Calculated properties

- clean NiAl(110), As atom (bonded to 3 H, and to Ni of the surface) of intact adsorbed AsH3, coverage 1.08 per nm²: RPBE ΔSCF on r2SCAN+rVV10 geometries (remark: not checked against measurements; at best metastable, as a reacted form is lower) As 3d5/2 chemical shift from arsenic bonded to 3 H in the free AsH₃ molecule, vacuum-referenced by adding the adsorbate-free surface's work function -1.70 eV
- clean GaAs(110), surface As atom (bonded to 3 Ga, and to Si of the adsorbate; 0.2 Å below the adsorbate-free surface's top heavy atom) beside the adsorbed product of the step SiMe3(NMe2) → SiMe3* + NMe2*, coverage 0.74 per nm²: r2SCAN ΔSCF on r2SCAN+rVV10 geometries (remark: its lab check passed, but had no case like this; the product may have lower forms) ΔBE(As 3d5/2) vs. the substrate peak 0.20 eV, As 3d5/2 BE shift from the substrate line (initial-state part only) -0.01 eV, final-state term of ΔEB(As 3d5/2) relative to the substrate peak 0.21 eV
- bare Pnma-NiSi(010) (shortest cell edge along b), As atom (in AsH; bonded to H, and to Si and 2 Ni of the surface) of reacted AsH3 (split into AsH (on Ni and Si) and 2 × H (on Si)), coverage 0.89 per nm²: r2SCAN ΔSCF on r2SCAN+rVV10 geometries (remark: not checked against measurements; the thin slab distorts; the surface is metastable, as it has a lower form; other products may be lower) As 3d5/2 chemical shift from arsenic bonded to 3 H in the free AsH₃ molecule, vacuum-referenced by adding the adsorbate-free surface's work function -3.32 eV, initial-state contribution to ΔCEBE(As 3d5/2) w.r.t. As bonded to 3 H in an isolated AsH₃ molecule, with the work function φ of the adsorbate-free slab added 0.70 eV, final-state (FS) term of the As 3d5/2 CLS (ref. As bound to 3 H in AsH₃ gas, adsorbate-free surface WF added) -4.02 eV
- gaseous trimethylarsine (AsMe3), As atom (bonded to 3 C), isolated molecule: RPBE ΔSCF on r2SCAN+rVV10 geometries (remark: its lab check passed, but lacked some of these elements) ΔBE(As 3d5/2) vs. gas-phase AsH₃ (reference As bonded to 3 H) -1.24 eV
- pristine Rh(111), As atom (bonded to 3 Rh of the surface) of reacted AsH3 (split into As (on Rh) and 3 × H (on Rh)), coverage 1.01 per nm²: r2SCAN ΔSCF on r2SCAN+rVV10 geometries (remark: not checked against measurements; other products may be lower) As 3d5/2 chemical shift from arsenic bonded to 3 H in the free AsH₃ molecule, vacuum-referenced by adding the adsorbate-free surface's work function -3.35 eV, initial-state contribution to ΔCEBE(As 3d5/2) w.r.t. As bonded to 3 H in an isolated AsH₃ molecule, with the work function φ of the adsorbate-free slab added 0.99 eV, final-state (FS) term of the As 3d5/2 CLS (ref. As bound to 3 H in AsH₃ gas, adsorbate-free surface WF added) -4.34 eV
- gaseous (tert-butyl)arsine (AsH2(tBu)), As atom (bonded to 2 H and C), isolated molecule: r2SCAN ΔSCF on r2SCAN+rVV10 geometries (remark: its lab check passed, but lacked some of these elements) ΔBE(As 3d5/2) vs. gas-phase AsH₃ (reference As bonded to 3 H) -1.02 eV, initial-state component of the As 3d5/2 binding energy shift with respect to As coordinated by 3 H atoms in gaseous AsH₃ -0.38 eV, final-state relaxation contribution to the As 3d5/2 chemical shift from arsenic bonded to 3 hydrogen atoms in the free AsH₃ molecule -0.64 eV
- gaseous tris(dimethylamino)arsine (As(NMe2)3), As atom (bonded to 3 N), isolated molecule: HSE06 ΔSCF on r2SCAN+rVV10 geometries (remark: its lab check passed, but lacked some of these elements) ΔBE(As 3d5/2) vs. gas-phase AsH₃ (reference As bonded to 3 H) -0.73 eV